Calculated properties

At the HISS + one-dimensional multiphonon theory with HSE06 coupling level, Ag_{Si} in zinc-blende SiGe (ordered alloy, total magnetic moment 2 μB for q = -1 and 1 μB for q = -2) (remark: the spin is unsure; from an extrapolated curve; such values missed their lab check badly, and real capture can be far faster) shows a σ_n(T = 300 K) for direct multiphonon capture of an electron at a defect of charge -1 of 1.7e-18 cm².

At the HISS + one-dimensional multiphonon theory with HSE06 coupling level, a F_{N}-S_{N} pair in GaN (gallium(III) nitride) (total magnetic moment 0 μB for q = +3 and 1 μB for q = +2, metastable configuration at q = +3) (remark: one charge is never the lowest (negative U); the pair isn't bound at some charges; one vibration describes it poorly; from an extrapolated curve; near or past the s-wave limit, so it only shows fast capture; such values missed their lab check badly, and real capture can be far faster) shows a σ_n(T = 300 K) for direct multiphonon capture of an electron at a defect of charge +3 of 9.7e-12 cm².